DFT-r2SCAN run on Ni₃Pt₇B (P3m1) (remark: the magnetic order is undecided) finished: magnetization M = 0.1 μB/atom
DFT-r2SCAN run on Sc6Pd7Al16 (Fm-3m) finished: modulus of rigidity (G) = 69 GPa, Young's modulus = 175 GPa
DFT-r2SCAN run on cupric oxide (P4₂/mmc) finished: calculated energy gap = 0.4 eV
DFT-r2SCAN run on NaSr₇Ir₄Ta₄O₂₄ (P1) (remark: the magnetic order is undecided) finished: magnetization M = 0.0 μB/atom
DFT-r2SCAN run on rubidium auride oxide (Pnma) finished: calculated energy gap = 0.4 eV
first-order quasi-harmonic phonons in HSE06+D3 (with r2SCAN's k-mesh correction) run on Mg₅SeS₄ (R3m) finished: quasi-harmonic atomic volume at 300 K (HSE06) = 17.56 Å3/atom, proportion of the positive thermal expansion contribution cancelled by negative-Grüneisen phonons at 300 K in HSE06 = 0.00 %
DFT-r2SCAN run on Ge3Ir2Te3 (R-3) finished: bulk elastic modulus = 105 GPa
DFT-PBEsol run on BaNi₂P₄ (Cccm) finished: bulk elastic modulus = 109 GPa